Calculated properties

## Al1 Co1 Ni1 [I4mm, #107]
LDA results
D(E) averaged from about 0.2 eV below to about 0.2 eV above EF: 1.409 states/eV per atom
average Fermi velocity: 1.864 10⁵ m/s
spin polarisation near the Fermi level: -48.57 %
largest on-site spin moment: 0.509 μ_B
MAE per atom (> 0 for easy axis): -0.054 meV per atom
magnetocrystalline anisotropy constant K (K > 0 for an easy axis): -0.770 MJ/m³

## Cr1 Cu3 La2 P4 [P-4m2, #115]
rMGGAC results
remark: doubtful
D(E) averaged from about 0.2 eV below to about 0.2 eV above EF: 0.632 states/eV per atom

## Al1 Co1 Ni6 [P4/mmm, #123]
PBEsol results
D(E) averaged from about 0.2 eV below to about 0.2 eV above EF: 1.277 states/eV per atom
spin polarisation near the Fermi level: -58.01 %
largest on-site spin moment: 1.614 μ_B
MAE per atom (> 0 for easy axis): 0.017 meV per atom
magnetocrystalline anisotropy constant K (K > 0 for an easy axis): 0.260 MJ/m³
element-resolved orbital moment for the most magnetic element: 0.089 μ_B

## A15 Zr3Au
PBEsol results
D(E) averaged from about 0.2 eV below to about 0.2 eV above EF: 1.073 states/eV per atom

## Pt2 Sc1 Zn1 [P4/mmm, #123]
HSE06 results
D(E) averaged from about 0.2 eV below to about 0.2 eV above EF: 0.194 states/eV per atom

## In2 Se2 Sn1 Te2 [I-4m2, #119]
r2SCAN results
remark: doubtful
D(E) averaged from about 0.2 eV below to about 0.2 eV above EF: 0.280 states/eV per atom

## Mo3 Nb2 Ti1 [Cmmm, #65], (010) in-plane biaxial strain of +1.5%, no out-of-plane cell relaxation
r2SCAN results
D(E) averaged from about 0.2 eV below to about 0.2 eV above EF: 1.099 states/eV per atom
strain energy Es: 9.065 meV per atom
mean in-plane normal stress in the tension-positive convention: 6.128 GPa

## ZrCrAl6 [P4/mmm]
LDA (VWN) results
D(E) averaged from about 0.2 eV below to about 0.2 eV above EF: 0.474 states/eV per atom
spin polarisation near the Fermi level: 23.90 %
largest on-site spin moment: 1.618 μ_B

## Ti [Fm-3m, #225]
PBEsol results
D(E) averaged from about 0.2 eV below to about 0.2 eV above EF: 1.639 states/eV per atom
average Fermi velocity: 3.584 10⁵ m/s
modulus of rigidity (Hill average): 38.31 GPa
E_Hill: 103.4 GPa
c11: 140.8 GPa
c12: 102.0 GPa
experimental value: Ti (P63/mmc): shear modulus = 44.8 GPa (polycrystal, annealed); Ti (α (hcp), P63/mmc): Young's modulus = 107 GPa (298 K)

## Hf2In2C [R-3m]
rMS-RPBEl results
D(E) averaged from about 0.2 eV below to about 0.2 eV above EF: 0.368 states/eV per atom

## Mn2 Te6 Ti1 [C2/m, #12]
LDA results
D(E) averaged from about 0.2 eV below to about 0.2 eV above EF: 0.602 states/eV per atom
spin polarisation near the Fermi level: -46.13 %
largest on-site spin moment: 2.655 μ_B

## Co4Pd3Ir [Immm]
r2SCAN results
remark: doubtful: the average over energy may be far from the value at the Fermi level itself, and can even change the other way
D(E) averaged from about 0.2 eV below to about 0.2 eV above EF: 0.737 states/eV per atom